Formula & System & Method & Remark & ⁶⁷Zn quadrupole coupling constant (C_Q) [MHz] & η (EFG) \\
\hline
InGaZnO$_4$ with an amorphous structure & Zn atom (neighbours O at 1.90, 1.91 and 1.98 Å; H at 1.70 Å; nearest metal Ga at 2.94 Å; 1.7 Å from the defect) at an O vacancy holding one H (charge -1; as H on metal; the missing O was bonded to 1 In, 1 Ga and 1 Zn; nearest metals Zn at 2.0 Å, In at 2.1 Å, Ga at 2.2 Å, Ga at 2.6 Å and Ga at 2.9 Å) & HSE06 on r2SCAN geometries & such values missed their lab check; a learned potential made the glass; it may ionize in a larger cell; metals trap two of the electrons, and in HSE06 such forms are almost never as stable as charge +1; the sign means little, as η is near 1 & 16.0 & 0.97 \\